Computed values

Within r²SCAN, TlLuS2 (space group #166) (remark: without LO-TO splitting) is found to have a top zone-centre optical mode of 283 cm-1.
KMgTiCl6 (space group #15) was studied in r2SCAN+U+rVV10 (remark: without LO-TO splitting), where its top zone-centre optical mode equals 388 cm-1.
YWN3 (space group Pmc21) was studied in r²SCAN (remark: without LO-TO splitting), where its top zone-centre optical mode equals 945 cm-1.
GdCo3B2 (space group #191) was studied in r²SCAN (remark: without LO-TO splitting), where its top zone-centre optical mode equals 594 cm-1.